Calculated properties

- As_Ga centre near the interface of Al2O3-capped In0.5Ga0.5As(110), depth 0.9 Å into In0.5Ga0.5As from interface 2 (bottom In0.5Ga0.5As(110)/Al2O3 interface), bonded to 3 As and 1 O: DFT-HSE06 (remark: one site in one model) net spin polarization N↑ − N↓ in charge state 0 0.00 Bohr magnetons, shortest interatomic distance from the As atom to a bonded neighbor, As, charge state 0 2.449 Å, IAO partial charge on As (charge state 0) 0.18 e
- WZ Zn0.67Mg0.33O(0001) between Mo-terminated MoN(0001) plates with no voltage across them, 8 cation monolayers, ordered supercell with zigzag chains of the less abundant cation, NiAs-type MoN strained to match the film in-plane, single-domain: r2SCAN+rVV10 (remark: not checked against measurements; an interface reacted; carriers spilled into the film in r2SCAN+rVV10, so barriers and fields reflect a pinned band edge, not the interface) out-of-plane electric field in the film (negative when opposite to the polarization) -2.1 MV/cm
- In2O3 (amorphous), O atom (of a hydroxyl; neighbours In at 2.17 Å (which has 5 O), In at 2.33 Å (6 O), In at 2.43 Å (5 O); H at 0.995 Å; 1.0 Å from the defect) at interstitial H (charge -1; as a hydroxyl; nearest metals In at 2.5 Å, In at 2.6 Å, In at 2.8 Å, In at 2.8 Å and In at 3.0 Å): HSE06 ΔSCF on r2SCAN geometries (remark: a learned potential made the glass; it may ionize in a larger cell; metals trap two of the electrons, and in HSE06 such forms are almost never as stable as charge +1; includes a lasting rearrangement of the glass; without the cell's charged background, about 0.2 eV higher per unit of positive charge) ΔBE(O 1s) relative to the O mean in the defect-free film 0.96 eV
- gaseous Co(CH3N(CH3)NH)Cl: ωB97M-V//ωB97X-D3(BJ) 2S + 1 of the lowest-energy spin state 4
- amorphous In-Ga mixed oxide with a molar In-to-Ga ratio of 1:2, Ga atom (bonded to 4 O; 2.70 Å from the defect) at an O vacancy holding one H (charge -1; as H on metal; the missing O was bonded to 3 Ga; nearest metals Ga at 1.9 Å, Ga at 2.1 Å, Ga at 2.4 Å, Ga at 2.7 Å and Ga at 3.4 Å): DFT-r2SCAN (remark: not checked against measurements; a learned potential made the glass; it may ionize in a larger cell; metals trap two of the electrons, and in HSE06 such forms are almost never as stable as charge +1; without the cell's charged background, about 0.2 eV higher per unit of positive charge; with the core hole its sign may differ) Ga 1s XPS binding energy shift (initial-state approximation) referenced to the mean of all Ga sites in the defect-free film -0.15 eV, initial-state Ga 1s core-level shift (CLS) from the same atom's binding energy in the pristine structure 0.17 eV
- wurtzite AlN [P63mc], Fe on Al's site, charge -1, spin 2, about Cs symmetry, nucleus: N with 3 Al at 1.84 to 1.85 Å and 1 Fe at 2.04 Å, 2.04 Å from the atom with the most spin, mean of 2 alike: DFT-HSE06 Np↑ − Np↓ in the atom's PAW sphere 0.028 electrons
- β-Si3N4 (0001) with surface densities of 6.0 nm⁻² for NH2 and 6.0 nm⁻² for NH, N atom (in a molecule with no bond to the surface; bonded to 2 C and Ta; N-C 1.45 Å, N-Ta 2.04 Å; one of 4 alike) of intact adsorbed Ta(NMe2)5, adsorbed at an areal density of 0.67/nm²: r2SCAN ΔSCF on r2SCAN+rVV10 geometries (remark: not checked against measurements) ΔBE(N 1s) referenced to N with 2 C neighbors and one Ta neighbor in gaseous Ta(NMe2)5, 4-atom average -0.81 eV, initial-state N 1s chemical shift relative to N bonded to 2 C and Ta in gaseous PDMAT, averaged over 4 such sites -0.08 eV, ΔEFS, final-state part of the N 1s CLS referenced to N bound to 2 C and Ta in gaseous Ta(N(CH3)2)5, mean of 4 such atoms -0.73 eV
- wurtzite ZnO with La on 12.5% of the cation sites and compensating vacancies on 6.25% of the cation sites, stress-free, one quasi-random Zn39La6O48 cell, uniform polarization reversal through the layered hexagonal structure: DFT-PBEsol (remark: the same calculation in r2SCAN+rVV10 missed its lab check; real films switch at far lower fields) Ec (intrinsic, max. path slope, forward) 18.7 MV/cm, intrinsic coercive field from the maximum slope of the switching path, backward 15.4 MV/cm
- the reaction Ir(MeCp)(cod)* + O* → Ir(cyclo[C(CH2)CHCHCHCH])(cod)* + OH* on Ir(100), cod: 1,5-cyclooctadiene: r2SCAN+rVV10//rev-vdW-DF2 (remark: this method puts whole depositions too far uphill; an adsorbate's ring lies on the surface, and has nearly left its metal) reaction energy with each species adsorbed separately -4.03 eV
- O on N's site beside O on N's site in free-standing monolayer h-BN: r2SCAN+rVV10 (remark: depends on the cell's size; a lower bound, as the guest's own compounds aren't counted; not checked against measurements) E_form of the neutral defect, B-rich, O reference: O2 gas -4.55 eV, E_form of the neutral defect, N-rich, O reference: O2 gas 0.83 eV
- cubic Y2O3 [#206], complex formed by a hydrogen interstitial defect and an oxygen interstitial, charge 0, spin 1/2, about C1 symmetry, nucleus: H with 1 O at 0.98 Å and 3 Y at 2.38 to 2.70 Å, part of the defect, 4.68 Å from the atom with the most spin: PBEsol on HSE06 geometries (remark: this charge is never the stable one) isotropic hyperfine constant a of the ¹H nucleus 0.01 MHz, ¹H dipolar hyperfine coupling T (A∥ = a_iso + 2T) 0.59 MHz, atomic spin population (Voronoi partitioning) 0.000 electrons
- dissociation of adsorbed N2H4 into 2 adsorbed NH2 on Rh(111) at a Cp precoverage of 1.3 nm⁻², A = 1.57 nm²: harmonic transition-state theory on rev-vdW-DF2 (remark: this method missed its lab check on clean surfaces' barriers; any barrier to entering the layer is left out) log₁₀ of the reaction probability per gas-surface collision at 300 °C, without blocking by the layer 0.0
- α-cristobalite SiO2(101) with 4.9 single silanols per nm², band of the symmetric N-C stretch of CH3 bonded to N (2 modes per cell) at the reacting site before the step O-Hf(C5H5)(NMe2)2* → O-HfH(C5H5)(NMe2)* + MeN=CH2 (earlier: HfCp(NMe2)3 binds at O-H and loses NMe2 as HNMe2), 1.6 nm² cell: DFT-PBEsol (remark: such values missed their lab check in r2SCAN+rVV10) harmonic freq. (intensity-weighted avg.) 938 cm^-1
- polar orthorhombic HfO2 (space group 29) with cation-site La at 6.25% and compensating O vacancies on 1.56% of the O sublattice, -3% biaxial strain relative to the polar phase's (001) plane, lowest-energy orientation for this phase, one Hf30La2O63 SQS cell: HSE06 on r2SCAN+rVV10 geometries (remark: not checked against measurements) energy of the highest filled state with respect to the polar Pca2_1 film's, with the anions as the alignment reference -0.11 eV, anion-aligned conduction band edge, with the polar Pca21 film's conduction band edge as zero -0.23 eV
- interstitial Rh in organosilicate glass (SiCOH) with CH2 making up a quarter of the inter-silicon bridges, total charge +3, EF halfway between the band edges, sample mean over cells with the metal at each cell's lowest-energy site: r2SCAN+rVV10 on r2SCAN geometries (remark: not checked against measurements; the glass is a bond-switching model) dissolution energy relative to bulk Rh 10.81 eV, formation energy with μ_Rh set to the energy of an isolated Rh atom 5.02 eV
- Si–Ge bond oxidation by aqueous H2O2/HF in the SiH2(OH)-GeH3 cluster model of SiGe, 3 extra explicit H2O, preassociated etchant at 1 mol/L, multistep oxidation: ωB97M-V/C-PCM//B3LYP-D4 (remark: this method missed its lab check; the change with temperature is unreliable; ωB97M-V's barriers for Ge and SiGe are far above those from measured etch rates) log10 of the reaction rate per bond in 1/s from the Eyring equation at 80 °C with the preassociated etchant complex at 1 M -2.0
- amorphous In-Ga mixed oxide with a molar In-to-Ga ratio of 2:1, O atom (bonded to 2 In and 2 Ga; 3.62 Å from the defect) at interstitial H (charge -1; as a hydroxyl; nearest metals In at 2.4 Å, Ga at 2.4 Å, In at 2.6 Å, In at 2.6 Å and In at 3.1 Å): HSE06 on r2SCAN geometries (remark: such values missed their lab check; a learned potential made the glass; metals trap two of the electrons, and in HSE06 such forms are almost never as stable as charge +1; includes a lasting rearrangement of the glass) ¹⁷O quadrupole coupling C_Q (eQV_zz/h) 3.32 MHz
- 6-layer WS2 slab with layer sequence AbA, CaC, BcB, CaC, AbA, BcB, listed from the bottom, sites labeled bottom to top, uppercase for anions and lowercase for cations: r2SCAN+rVV10 (remark: not checked against measurements) binding energy per interface between layers 22.39 meV Å⁻²
- amorphous indium gallium zinc oxide with an atomic ratio of In:Ga:Zn = 2:1:3, Zn atom (neighbours O at 1.90, 1.98, 1.99 and 2.04 Å; nearest metal Zn at 2.82 Å; 2.39 Å from the defect) at an O vacancy (charge +2; the missing O was bonded to 2 In and 1 Zn; nearest metals Zn at 2.4 Å, Zn at 2.6 Å, In at 2.7 Å, In at 3.0 Å and In at 3.1 Å): DFT-r2SCAN (remark: such values missed their lab check; a learned potential made the glass) zinc-67 quadrupolar coupling C_Q -21.1 MHz, ηQ 0.16
- a single Pt adatom at a B step (with a triangular microfacet) of Zr(0001): r2SCAN+rVV10 (remark: the slab's magnetism may be an artefact) adsorption energy difference between the foot of the step and the terrace (step minus terrace, negative if the step is favored) -0.466 eV
- ordered Hf0.5Zr0.5O2 [#7], complex formed by scandium substituting for hafnium and yttrium substituting for zirconium, polar orthorhombic phase, Hf and Zr in alternate (001) planes, charge 0, atom: Sc with 7 O at 2.08 to 2.26 Å, part of the defect: PBEsol ΔSCF on r2SCAN geometries (remark: such values missed their lab check, which had only other elements) Sc 2p binding energy minus that of scandium substituting for hafnium in charge state -1 0.05 eV
- V_O near the SiO2/relaxed Si0.25Ge0.75(001) interface, 1.4 Å into the amorphous SiO2 from interface 1, total charge 0, reaction: Si-Si + H2 → Si-H + H-Si: HISS (remark: one path at one site in one model; the reactants have a lower arrangement; the products have a lower arrangement; not checked against measurements) energy change of the reaction (products minus reactants) 0.82 eV
- amorphous In-Ga mixed oxide with a molar In-to-Ga ratio of 1:5, H atom (neighbours Ga at 1.61 Å (which has 5 O); nearest O at 2.61 and 2.73 Å) at an O vacancy holding one H (charge 0; as H on metal; the missing O was bonded to 3 Ga; nearest metals Ga at 2.1 Å, Ga at 2.3 Å, Ga at 2.5 Å, Ga at 3.2 Å and In at 3.4 Å): DFT-r2SCAN (remark: a learned potential made the glass; this form is never the stable one in HSE06) s-like net spin within the atom's PAW radius 0.001 electrons
- amorphous indium gallium zinc oxide with an atomic ratio of In:Ga:Zn = 5:1:6, O atom (bonded to 2 In and 1 Zn; to 1 In, 1 Ga and 1 Zn without the defect; 2.05 Å from the defect) at an O vacancy with one H 3.2 Å away (charge -1; as H on metal; the missing O was bonded to 1 In, 1 Ga and 1 Zn; the metals nearest to the vacant site are In at 1.7 Å, In at 2.0 Å, In at 2.3 Å, Zn at 2.3 Å and Zn at 3.7 Å): DFT-r2SCAN (remark: such values missed their lab check; a learned potential made the glass; the structure isn't a minimum in HSE06; metals trap two of the electrons, and in HSE06 such forms are almost never as stable as charge +1) ¹⁷O quadrupole coupling C_Q (eQV_zz/h) 3.79 MHz, ηQ 0.84